Simulation summary

hydrogen diffusion in the Ir lattice
functional: RPBE+D4
remark: the same calculation in r2SCAN missed its lab check
Em of interstitial H: 0.45 eV

hydrogen diffusion along the Σ5 (310)[001] symmetric tilt grain boundary in fcc gold
functional: DFT (PBEsol)
remark: the same calculation in r2SCAN missed its lab check
interstitial H migration energy along [001]: 0.11 eV
interstitial H migration energy along [1-30]: 0.20 eV

H diffusion along the coincidence interface of Rh(111) with N-terminated wurtzite AlN(000-1), near-coincidence 4:3 cell, rotated through 30°, AlN layer under -0.1% and -0.1% in-plane strain
functional: RPBE
remark: the same calculation in r2SCAN missed its lab check; an idealized interface
interstitial H migration energy along [-101]: 0.37 eV
interstitial H migration energy along [1-21]: 0.37 eV